r2SCAN+rVV10 gives the initially bare monoclinic WO3 (001) surface after exchanging 1.8 O nm⁻² for 2 F apiece (periodic surface cell, 1.08 nm² in area) a total number of ruptured back bonds in the cell of 0.